DFT results

We ran DFT (PBEsol) on MgCd<sub>3</sub>Se<sub>2</sub>S<sub>2</sub> [R3m, rhombohedral] (SL with (m, n) = (2, 2)) and found that its elastic constant C33 is 86.18 GPa, its elastic constant C44 is 13.85 GPa, its highest zone-centre vibration of the computed cell is 356.7 cm⁻¹, its Poisson's ratio (Hill average) is 0.367, its longitudinal speed of sound in a polycrystal is 4.059 km/s and its transverse speed of sound in a polycrystal is 1.861 km/s. When SiGeS<sub>4</sub> [P-3m1, trigonal] (SL with (m, n) = (1, 1)) is calculated with rVV10, the elastic constant C33 is 36.94 GPa, the elastic constant C44 is 9.63 GPa and the Poisson's ratio (Hill average) is 0.247. We ran DFT (PBEsol) on CsRbKCu3AsP [R3m] (1 + 1 superlattice) and found that its elastic constant C33 is 47.19 GPa, its elastic constant C44 is 7.67 GPa, its highest zone-centre vibration of the computed cell is 367.9 cm⁻¹, its Poisson's ratio (Hill average) is 0.384, its longitudinal speed of sound in a polycrystal is 2.724 km/s and its transverse speed of sound in a polycrystal is 1.181 km/s. When ScCsO<sub>2</sub> [R-3m, rhombohedral] is calculated with PBEsol+U, the elastic constant C33 is 208.0 GPa, the elastic constant C44 is 34.04 GPa, the highest zone-centre vibration of the computed cell is 496.2 cm⁻¹, the Poisson's ratio (Hill average) is 0.263, the longitudinal speed of sound in a polycrystal is 5.691 km/s and the transverse speed of sound in a polycrystal is 3.227 km/s.